Simulation summary

With rev-vdW-DF2, we obtain for Sc in place of one Mo atom in the top plane of the Mo(110) surface a height h of Sc above the top atoms of the bare surface of 0.37 Å, a shift of Sc from its lattice site of 0.37 Å, a nearest Sc–Mo separation of 2.87 Å, a Bader net atomic charge Q(Sc) of 1.19 e and a Δr_max (host atoms) of 0.12 Å. With rev-vdW-DF2, we obtain for Sc in place of one Ru atom 1.3 Å below the Al-terminated RuAl(100) surface a height h of Sc above the top atoms of the bare surface of -1.32 Å, a shift of Sc from its lattice site of 0.06 Å, a nearest Sc–Al separation of 2.72 Å, a nearest Sc–Ru separation of 2.83 Å, a Bader net atomic charge Q(Sc) of 1.18 e and a Δr_max (host atoms) of 0.24 Å.